| crystal | space group | method | average volume per atom [Å3/atom] |
|---|---|---|---|
| Ba2LaAlO5 | I4/mcm | HSE06 | 15.5 |
| Co12Zn4N3 | Im-3m | r2SCAN | 10.5 |
| triclinic Al3Ga5GeO14 | P1 | PBEsol | 9.4 |
| Na2Tb3Mg2Zr2B8 | P-3m1 | r2SCAN | 16.0 |